First-principles data

CuMn₂GeS₄ in I4̄2m by r2SCAN meta-GGA -> magnetisation 0.63 T, spin polarisation at Fermi level -26 %
NaReCl₆ in C2/m by r²SCAN+rVV10 -> mean electron mass 7.60 electron masses